First-principles data

Calculations on a free-standing (011) film of 8 cation layers cut from monoclinic (P21/c) ZrO2 (with 1 H2O taken up on each face per 38 Å² cell) with r2SCAN on r2SCAN+rVV10 geometries (remark: the same calculation in r2SCAN+rVV10 missed its lab check) yield a surface energy per unit area (mean of both faces, relative to the crystal and free H2O at 0 K) of 0.69 J/m2 and an energy of adsorption on the initially bare film, per H2O (negative when energetically favoured) of -2.121 eV.
Calculations on a free-standing (100) slab of tetragonal (P42/nmc) HfO2 with 8 cation layers (orientation given for a 3.6 × 3.6 × 5.2 Å bulk cell, each surface carrying 3 adsorbed HCl per 37 Å²) with LDA on r2SCAN+rVV10 geometries (remark: not checked against measurements) yield a surface energy per unit area (mean of both faces, relative to the crystal and free HCl at 0 K) of -0.66 J/m2, a relative energy (references: bulk monoclinic P21/c and free HCl, 0 K) of -76.1 meV per cation and a total energy of the corresponding bulk phase relative to the bulk m-phase (P21/c) of 114.6 meV per cation.